Simulation summary

At the r2SCAN on r2SCAN+rVV10 geometries level, an N atom (bonded to H, and to Ti of the surface) of intact adsorbed NH on bare, unpassivated (100) TiN (adsorbed at an areal density of 0.86/nm²) (remark: a bond of the surface opens) shows a Bader charge on N in the ground state of -1.30 e, a net Bader charge of the core-ionized nitrogen atom, core-hole charge included of -1.22 e and a core-hole-induced increase in the adsorbate's Bader electron count (overestimates CT) of 0.69.
According to r2SCAN on r2SCAN+rVV10 geometries, a surface N atom (bonded to 2 Si, and to Hf of the adsorbate; 0.2 Å below the adsorbate-free surface's top heavy atom; one of 3 alike) beside intact adsorbed Hf(NEtMe)4 on pristine β-Si3N4(0001) (adsorbed at an areal density of 0.67/nm²) (remark: the surface is metastable, as it has a lower form; partly dissociated, with a bond stretched by over 18%) has a Bader charge on N in the ground state of -2.16 e, a net Bader charge of the core-ionized nitrogen atom, core-hole charge included of -1.64 e and a full span of initial-state N 1s XPS shifts within the set of like atoms (highest − lowest) of 0.27 eV.
According to DFT-r2SCAN, a titanium–yttrium defect pair (TiAl–YAl) in AlN (charge state +1) has a Q_N (Bader, single atom at r = 3.6 Å from the defect centre) of -2.28 e, a Q_Al (Bader, single atom at r = 3.8 Å from the defect centre) of 2.40 e, an avg. Bader charge (2 Al sites, 4.1 Å from defect center) of 2.40 e, a Q_N (Bader, single atom at r = 4.3 Å from the defect centre) of -2.39 e and an avg. Bader charge (2 Al sites, 4.4 Å from defect center) of 2.40 e.
According to r2SCAN on r2SCAN+rVV10 geometries, an N atom (in C6H18N3Sn; bonded to 2 C and Sn) of the adsorbed product of the step Sn(NMe2)4 → Sn(NMe2)3* + NMe2* on clean Ge(100)-p(2×2) surface with asymmetric dimers (adsorbed at an areal density of 0.78/nm²) (remark: the product may have lower forms) has a Bader charge on N in the ground state of -1.27 e, a net Bader charge of the core-ionized nitrogen atom, core-hole charge included of -1.19 e and a core-hole-induced increase in the adsorbate's Bader electron count (overestimates CT) of 0.40.